Calculations on substitutional In on the Sr site in cubic double perovskite strontium aluminum tantalate (site fraction 1/8) with PBEsol yield a net spin moment of the cell of 1 μB and a largest spin moment on one atom of 0.427 μB.

With PBEsol, we obtain for a neutral Ir-site vacancy in ordered Zr₀.₅Ti₀.₅IrCoZn (P4̄m2, tetragonal) (supercell size: 32 atoms) a density of states within about 0.4 eV of the Fermi level of 0.445 states/eV per atom.

With PBEsol, we obtain for a neutral native Nb interstitial in Lu₂AlNbO₇ (Cm, monoclinic) (supercell size: 33 atoms) a net spin moment of the cell of 1 μB and a largest spin moment on one atom of 0.187 μB.

With PBEsol, we obtain for Ir₅Rh₄Co (P4/mmm, tetragonal) a lowest optical phonon at the zone centre (negative if imaginary) of 62.00 cm⁻¹.

With r2SCAN, we obtain for the (100) surface of NaAgIn₂Te₄ (I4̄2m, tetragonal) (d_slab = 9.6 Å) an ionization energy of 4.90 eV.

Calculations on substitutional Hg on the B site (site 1 of 2) in cadmium pyroborate (Cd₂B₂O₅) (P1̄, triclinic) (site fraction 1/8) with MACE-MPA-0+D3(BJ) (machine-learned potential) yield a substitution energy of 7.04 eV.

Calculations on substitutional Ti on the vanadium site in C15 TaV₂ (Fd3̄m, cubic) (site fraction 1/16) with PBEsol yield a substitution energy of 0.61 eV.

With r2SCAN+D3(BJ), we obtain for substitutional Cl on the O site in AgNCO (Cmcm, orthorhombic) (dopant: Cl, 8.33%) (remark: doubtful: the moment doesn't fit the electron count, so bands are partly filled on this k-mesh) a net spin moment of the cell of 0.703 μB and a largest spin moment on one atom of 0.116 μB.